DFT results

RPBE//rev-vdW-DF2 run on PhMe adsorbed on Mo(110) (remark: the same calculation in rev-vdW-DF2 missed its lab check on binding energies) finished: adsorption free energy in the harmonic approximation at 200 °C and 10 Pa = 0.54 eV, adsorption free energy in the harmonic approximation at 300 °C and 10 Pa = 0.84 eV, adsorption free energy in the harmonic approximation at 400 °C and 10 Pa = 1.13 eV
rev-vdW-DF2 run on cyclo[CH2CH2CH2CH2CH2] adsorbed on Al-terminated Al3Ti(110) (remark: this method missed its lab check on binding energies) finished: adsorption free energy in the harmonic approximation at 200 °C and 10 Pa = 0.75 eV, adsorption free energy in the harmonic approximation at 300 °C and 10 Pa = 0.97 eV, adsorption free energy in the harmonic approximation at 400 °C and 10 Pa = 1.20 eV
optB88-vdW//rev-vdW-DF2 run on PF₃ adsorption on Ni-terminated δ-Ni₂Si(100), axes ordered b < a < c (remark: the same calculation in rev-vdW-DF2 missed its lab check on binding energies) finished: adsorption free energy in the harmonic approximation at 200 °C and 10 Pa = -0.36 eV, adsorption free energy in the harmonic approximation at 300 °C and 10 Pa = -0.11 eV, adsorption free energy in the harmonic approximation at 400 °C and 10 Pa = 0.13 eV
optB88-vdW//rev-vdW-DF2 run on MoF₄ on the Mo/Si-terminated (110) surface of tetragonal MoSi₂ (remark: the same calculation in rev-vdW-DF2 missed its lab check on binding energies) finished: adsorption free energy in the harmonic approximation at 200 °C and 10 Pa = -2.55 eV, adsorption free energy in the harmonic approximation at 300 °C and 10 Pa = -2.25 eV, adsorption free energy in the harmonic approximation at 400 °C and 10 Pa = -1.95 eV